Computed values

Formula; Symmetry; Case; Functional; Volume [Å³ per atom]
Cr3Hf2Ta3C8; P2/m; +3% uniaxial strain along [001]; PET-OMat-S (machine-learned potential); 10.8
hexagonal Hf6NiGa2; P-62m, no. 189; under uniaxial strain of -1% in the [0001] direction; SOGGA; 18.4
Ta4ReSe10; Cm; -; r²SCAN+D3(BJ); 21.5
rhombohedral MgCdHg2Te4; R3m, no. 160; -; PET-MAD-S 1.6+D3(BJ) (machine-learned potential); 34.3